DFT results

(10-10)-oriented Tl2ZrF6 surface [P-3m1, #164], 10.5 Å slab by GW (G₀W₀@PBEsol) (remark: doubtful) → calculated smallest direct gap 8.428 eV
(10-10)-oriented Y3PtIn5 surface [P-62m, #189], 19.2 Å slab by r²SCAN+SOC → workfunction 3.71 eV
Pt2Au [I4/mmm, #139] by MACE-MPA-0 (machine-learned potential) → E_f 0.05 eV atom⁻¹
PtAu5Cu6 [Immm, #71], neutral v(Cu) defect (next to 7 Au, 4 Cu and 1 Pt), 36-atom host supercell, chemical potentials taken from the elemental phases by PET-OMat-S (machine-learned potential) → defect formation energy 0.59 eV
Hf3NbMo2N6 [R3] by r²SCAN → density of states within about 0.4 eV of the Fermi energy 0.270 states/eV per atom
In5P3S3 [Pm, #6], Sb(P) defect (site 2 of 2), 1/9 substitution by r²SCAN → lattice parameter a 4.134 angstrom, cell length b 12.39 angstrom, c lattice constant 5.893 angstrom, average distance from the dopant site to its 4 nearest neighbors 2.751 angstrom, ΔV_atom/V_atom 2.568 %
Ba2Ag4Sn3Ge [P-4m2, #115], neutral Ge(i) defect, 30-atom host supercell, chemical potentials taken from the elemental phases by BEEF-vdW (remark: doubtful: it includes the strain energy of another functional's geometry) → defect formation energy 1.92 eV
Li2ZrCoCu2Al3 [Amm2, #38] by r²SCAN → density of states within about 0.4 eV of the Fermi energy 0.514 states/eV per atom
epsilon-indium monoselenide, Cl(Se) defect (site 1 of 2), 1/16 substitution by rev-vdW-DF2 (remark: doubtful: the moment doesn't fit the electron count, so bands are partly filled on this k-mesh) → cell spin magnetic moment 0.557 Bohr magnetons, largest atomic spin magnetic moment 0.050 Bohr magnetons
Ge11Si [Pm, #6], neutral v(Si) defect, periodic cell with 48 atoms by HSE06 → calculated largest gap near EF 0.248 eV, calculated occupied-unoccupied gap 0.000 eV
Sc3AsTe3 [P21/m, #11], neutral v(As) defect, periodic cell with 28 atoms by vdW-DF2 → density of states within about 0.4 eV of the Fermi energy 0.330 states/eV per atom
(1 1 0)-oriented Y2PdGa surface [Fm-3m, #225], 12.4 Å slab by LDA → density of states within about 0.2 eV of the Fermi energy 0.762 states/eV per atom